1. Ba3Sc2HfO9 (P-3m1): WC density of electronic states g(E) within roughly 0.4 eV on either side of the Fermi level 0.800 states/eV per atom
2. MnFeCo2Ge2 (No. 26): MGGAC density of electronic states g(E) within roughly 0.4 eV on either side of the Fermi level 0.513 states/eV per atom, spin polarization P close to the Fermi level -30.76 %, largest local spin magnetic moment μ_spin 3.498 μ_B
3. NbVReMoB4 (No. 38), (100) in-plane biaxial strain of -0.5%: r²SCAN density of electronic states g(E) within roughly 0.4 eV on either side of the Fermi level 0.405 states/eV per atom, strain energy per atom 1.020 meV per atom, average in-plane normal stress (+ tensile, − compressive) -3.150 GPa
4. SnAs4Se7 (No. 164), using the SnSb4Se7 cell parameters: rev-vdW-DF2 density of electronic states g(E) within roughly 0.4 eV on either side of the Fermi level 0.307 states/eV per atom, elastic stiffness coefficient c11 60.43 GPa, elastic stiffness coefficient c12 11.70 GPa, elastic stiffness coefficient c13 0.90 GPa, elastic stiffness coefficient c33 -1.68 GPa, elastic stiffness coefficient c44 9.01 GPa
5. UCo6Ge6 (No. 191), uniaxial strain ∥ [11-20]: +0.8%: PBEsol (remark: doubtful) density of electronic states g(E) within roughly 0.4 eV on either side of the Fermi level 0.996 states/eV per atom, spin polarization P close to the Fermi level 28.96 %, largest local spin magnetic moment μ_spin 1.551 μ_B
6. HfTi2Cr2N5 (No. 160), ordered R3m structure with 10% unlike-atom pairs: r²SCAN (remark: not the ground state) density of electronic states g(E) within roughly 0.4 eV on either side of the Fermi level 0.297 states/eV per atom, spin polarization P close to the Fermi level -0.28 %, largest local spin magnetic moment μ_spin 2.667 μ_B
7. Sn6Pb5Si5 (No. 156): LDA density of electronic states g(E) within roughly 0.4 eV on either side of the Fermi level 0.256 states/eV per atom
8. CoNi7B4 (No. 38), ε = +2% along [001], all other strain components zero: PBEsol density of electronic states g(E) within roughly 0.4 eV on either side of the Fermi level 0.742 states/eV per atom, spin polarization P close to the Fermi level -7.03 %, largest local spin magnetic moment μ_spin 0.484 μ_B, strain energy per atom 4.905 meV per atom, σ_uniaxial (tensile > 0) 8.982 GPa
9. CrCoPt6 (No. 99): HSEsol density of electronic states g(E) within roughly 0.4 eV on either side of the Fermi level 0.624 states/eV per atom, largest local spin magnetic moment μ_spin 3.481 μ_B
10. Cu6GeO8 (No. 225), under 6 GPa pressure: PBEsol density of electronic states g(E) within roughly 0.4 eV on either side of the Fermi level 0.416 states/eV per atom
11. TiTa3Si2C6 (No. 156): PBEsol density of electronic states g(E) within roughly 0.4 eV on either side of the Fermi level 0.263 states/eV per atom
12. Cu2CdGeTe4 (P1): LDA density of electronic states g(E) within roughly 0.4 eV on either side of the Fermi level 0.369 states/eV per atom
13. NiAuCuIn (P4222): r²SCAN density of electronic states g(E) within roughly 0.4 eV on either side of the Fermi level 0.402 states/eV per atom, total energy with respect to the F-43m-ordered phase -1.107 meV per atom
14. MgCdY6In4 (P4/mmm): PBEsol density of electronic states g(E) within roughly 0.4 eV on either side of the Fermi level 0.673 states/eV per atom, Hill shear modulus 29.64 GPa, Hill Young's modulus E_H 76.61 GPa, elastic stiffness coefficient c11 78.46 GPa, elastic stiffness coefficient c12 50.91 GPa, elastic stiffness coefficient c13 54.36 GPa
15. TaNbVWTe8 (No. 8), (100) in-plane biaxial strain of +1.5%: rVV10 density of electronic states g(E) within roughly 0.4 eV on either side of the Fermi level 0.578 states/eV per atom, spin polarization P close to the Fermi level -9.21 %, largest local spin magnetic moment μ_spin 1.271 μ_B, strain energy per atom 4.411 meV per atom, average in-plane normal stress (+ tensile, − compressive) 1.613 GPa
16. Ba3CaRu2S9 (P-3m1): SCAN density of electronic states g(E) within roughly 0.4 eV on either side of the Fermi level 0.719 states/eV per atom